Simulation summary

When the reaction MoF5* + Si* → MoF4* + SiF* on Mo(110) is calculated with r2SCAN+rVV10//rev-vdW-DF2 (remark: this method puts whole depositions too far uphill), the reaction energy (each species adsorbed separately) is -0.77 eV.
We ran optB88-vdW//rev-vdW-DF2 on CH<sub>3</sub>NC(CH<sub>3</sub>)NCH<sub>2</sub>* → CH<sub>3</sub>NC(CH<sub>3</sub>)NCH* + H* on Ru(10-11) (remark: not checked against measurements) and found that its reaction energy (each species adsorbed separately) is -0.52 eV.